First-principles data

1. diamond (carbon), Si(C)–C(i) complex, charge -2, Cs symmetry, atom: the defect's C, with 3 C as neighbours: DFT (r2SCAN) on-site IFC along the stiffest principal axis (rest of the lattice fixed) 101.7 eV/Å², on-site force constant along the intermediate principal axis (all other atoms fixed) 80.7 eV/Å², on-site force constant along the softest direction (all other atoms fixed) 6.34 eV/Å²